Computed values

Within r2SCAN meta-GGA, the (110) surface of CdPo in F-43m (7.1 Å film) is found to have an ionization potential (IP) of 5.08 eV. Within DFT (PBEsol), a neutral Cu vacancy defect (VCu) in Ba4Cu3O6Se in Im-3m, No. 229 (28-atom supercell) (remark: doubtful: the average over energy may be far from the value at the Fermi level itself, and can even change the other way) is found to have an average DOS within approximately ±0.4 eV of the Fermi level of 0.465 states/eV per atom. ZrTiMoO6 in P1, No. 1 was studied in DFT (PBEsol), where its a-axis length equals 3.222 Å, its b-axis length equals 4.000 Å, its length of lattice vector c equals 7.734 Å, its ρ equals 5.837 g/cc, its mean nearest-neighbour distance equals 2.001 Å and its average distance from Ti to its 7 nearest neighbors equals 2.075 Å. Y substituting for Hf (12-fold site) in Hf5Te4 in I4/m (10% Y) was studied in DFT (PBEsol), where its average DOS within approximately ±0.4 eV of the Fermi level equals 0.602 states/eV per atom. Within r2SCAN meta-GGA, Co-site Zn (ZnCo) (site 9 of 11) in Co11Pd3 in P3m1, No. 156 (9.09% Zn doping) is found to have an average DOS within approximately ±0.4 eV of the Fermi level of 0.715 states/eV per atom, an electron spin polarization in an energy window around EF of -59.86 %, a net spin magnetisation per cell of 19.03 μB and a highest spin moment of any atom of 1.946 μB. Within DFT (PBEsol), a neutral Ta vacancy defect (VTa) (next to 8 Mo and 6 Ta) in Ta3Mo5 in I4mm, No. 107 (in the molybdenum-rich limit, using a cell of 32 atoms) is found to have a defect formation enthalpy ΔHf of 4.07 eV. Within HSE06 hybrid DFT, In6Te2SeS12 in I4/m, No. 87 is found to have a calculated band gap of 2.43 eV. A (1 0 0) slab of Nb8Ir in I4/mmm, No. 139 (d_slab = 4.8 Å) was studied in r2SCAN meta-GGA, where its surface energy per unit area equals 2.80 J m-2. S-site I (IS) in Pb7S2Se5 in C2/m, No. 12 (sublattice concentration 1/6) was studied in HSE06 hybrid DFT (remark: doubtful: it includes the strain energy of another functional's geometry), where its substitution energy E_sub equals 0.62 eV. Within DFT-LDA, a (1 0 0) slab of beta-NaFeO2-type MgSnN2 (d_slab = 11.8 Å) (remark: doubtful: it includes the strain energy of another functional's geometry) is found to have a surface energy per unit area of 1.89 J m-2. When ZrO2 (phase not stated) is measured, the electron affinity is 2.4 eV. A (0 1 0) slab of ZrO2 in C2/m, No. 12 (d_slab = 11.8 Å) was studied in HSE06 hybrid DFT, where its electron affinity equals 2.09 eV. Zn-site Ga (GaZn) (14-fold site) in Y4FeZn3 in P4/mmm, No. 123 (sublattice concentration 1/12) was studied in r2SCAN meta-GGA, where its a-axis length equals 3.550 Å, its length of lattice vector c equals 14.18 Å, its mean dopant–neighbour distance over the 14 closest atoms equals 3.287 Å and its atomic volume change ΔΩ/Ω0 equals 0.078 %. Pt2Ge in Pnma was studied in PET-OMat-S (machine-learned potential), where its volume equals 16.0 Å^3/atom. Au4InSn2 in Pbam, No. 55 was studied in MACE-MPA-0 (machine-learned potential) (remark: doubtful: it relaxed to a cell whose proportions differ from the given one's by over 8%), where its compression modulus equals 50 GPa. Within HSE06 hybrid DFT, Cu-site Au (AuCu) in Sr3Ni4Cu4 in I-42m, No. 121 (sublattice concentration 1/12) (remark: doubtful: it includes the strain energy of another functional's geometry) is found to have a substitution energy E_sub of -0.87 eV. Within DFT (PBEsol), La2Os4GaCu3C2 in I4mm is found to have a S-wave velocity of the polycrystalline material of 2.739 km s⁻¹ and a θD from the mean sound velocity of 367.1 K.